Al3P2As (space group I-4m2)
functional: GGA-PBEsol
transverse speed of sound in a polycrystal: 3.927 km/s
elastic Debye temperature: 470.1 K

Pb6SSe5 (space group C2/m)
functional: GFN1-xTB (tight binding)
shear modulus (Hill average): 48.86 GPa
Young's modulus (Hill average): 126.1 GPa
Poisson's ratio (Hill average): 0.290
longitudinal speed of sound in a polycrystal: 4.267 km/s
transverse speed of sound in a polycrystal: 2.321 km/s
elastic Debye temperature: 261.9 K

BaSrAg2S2Se (space group Cm)
functional: r²SCAN
formation energy: -1.42 eV/atom

CoCuPd8 (space group Cmmm)
functional: SOGGA
density of states within about 0.2 eV of the Fermi level: 1.609 states/eV per atom
spin polarisation near the Fermi level: -42.82 %
largest spin moment on one atom: 2.138 μB

As1 Mn1 O1 Sc1 (space group P4/nmm), +0.5% biaxial strain parallel to (001)
functional: r²SCAN
strain normal to the (001) plane: -0.459 %

As4 In5 P1 (space group I-4m2), -1.2% biaxial strain parallel to (001)
functional: SOGGA11
lowest optical phonon at the zone centre (negative if imaginary): 19.26 cm⁻¹

Mg4ZnHgO6 (space group C2/m)
functional: GGA-PBEsol
mean electron effective mass: 0.26 m_e

AgGaSTe (space group I212121), on the lattice of AgInSTe
functional: evGW0@r2SCAN
calculated smallest direct gap: 1.172 eV

Al3 As2 In1 P2 (space group R3m), under 6 GPa pressure
functional: PET-OMat-S+D3(BJ) (machine-learned potential)
volume: 21.2 Å³/atom

Ag1 Se2 Tl1 (space group R-3m)
functional: GGA-PBEsol
bulk modulus: 67 GPa

Al1 As1 Ga3 P3 (space group Pm)
functional: r²SCAN
mean distance from the P site to its 4 nearest neighbours: 2.374 Å

Ag2 Al1 In1 Pd2 Zr2 (space group P-4m2)
functional: MACE-MPA-0 (machine-learned potential)
volume: 18.3 Å³/atom